At the DFT-r2SCAN level, Sr4GeBr4 (space group P-43m) shows an electron band mass of 0.17 m₀.
At the PW91 level, SrGe$_{2}$Si$_{2}$ (space group P$\bar{3}$m1, No. 164) shows an E$_{form}$ of -0.2 eV per atom.
At the revPBE level, NiSi2 (space group Fm-3m) (+2.25% shear strain between [001] and [110]) shows an average DOS within approximately ±0.2 eV of the Fermi level of 0.307 states/eV per atom and a mean magnitude of the group velocity on the Fermi surface of 6.746 10⁵ m/s.
According to LAK, B1 ScN (using the HfN cell parameters) has a computed smallest direct gap of 1.554 eV. Experiment gives unstrained ScN (rock-salt, Fm-3m) a smallest direct gap of 2.1 eV.
At the DFT-PBE level, GaLiAsCl (space group I2$_{1}$2$_{1}$2$_{1}$, No. 24) (at 6 GPa) shows a unit-cell edge length a of 5.782 Å, a b lattice parameter of 5.939 Å, a c of 9.267 Å, a mass density of 3.904 g/cc, a ⟨d$_{NN}$⟩ of 2.325 Å and a min. As–1NN distance of 2.339 Å.
At the DFT-PBE level, TiSiO4 (space group Cmmm) (-2.25% uniaxial strain along [100]) shows a lowest ω$_{opt}$(Γ) (< 0 if imaginary) of 136.7 cm^-1.
At the DFT-r2SCAN level, Sn$_{2}$Zn$_{3}$Ag$_{3}$ (space group Pm, No. 6) (remark: doubtful: the cell may not be fully relaxed) shows a min. Sn–1NN distance of 2.887 Å and a distance from tin to the furthest atom in its first coordination sphere of 3.285 Å.
According to DFT (LDA), NiAgAsCl (space group R3m, No. 160) (using the AgNiPCl cell parameters) has an average DOS within approximately ±0.2 eV of the Fermi level of 0.562 states/eV per atom and a mean magnitude of the group velocity on the Fermi surface of 3.311 10⁵ m/s.
At the DFT-PBE level, ordered Sn$_{0.25}$Si$_{0.75}$ (space group P$\bar{4}$m2, No. 115) (+3% biaxial (001) strain at constant perpendicular cell length) shows a computed VBM–CBM gap of 0.4 eV.
At the DFT (LDA) level, Al3BSb2As2 (space group Pmm2) (remark: doubtful: it includes the strain energy of another functional's geometry) shows an E$_{form}$ of 0.0 eV per atom.
According to DFT-r2SCAN, Zn$_{2}$Be$_{3}$Mg$_{3}$S$_{8}$ (space group C2/m, No. 12) has an E$_{form}$ of -1.0 eV per atom.
At the DFT-HSE06 level, In$_{2}$SbI (space group P6$_{3}$mc, No. 186) shows a computed VBM–CBM gap of 0.8 eV.
According to DFT-PBEsol, hexagonal diamond Si has a hole effective mass (harmonic mean over directions) of 0.263 m₀. When Si (phase not stated) is measured, the hole mass is 0.16 m_e (smallest effective mass).
At the PET-MAD-S 1.6 (machine-learned potential) level, InBPAs (space group P3m1, No. 156) shows a lowest ω$_{opt}$(Γ) (< 0 if imaginary) of 78.62 cm^-1.
According to DFT-PBEsol, NbMoAl10 (space group R-3) (-2% uniaxial strain along [0001]) has a mean atomic volume of 15 Å³ per atom.
At the DFT-PBE level, HfTaAlC (space group P-3m1) (-1.2% uniaxial strain along [0001]) shows a unit-cell edge length a of 3.195 Å, a c of 13.98 Å, a mass density of 10.71 g/cc, a ⟨d$_{NN}$⟩ of 2.382 Å, a min. Al–1NN distance of 2.868 Å and a distance from aluminum to the furthest atom in its first coordination sphere of 3.195 Å.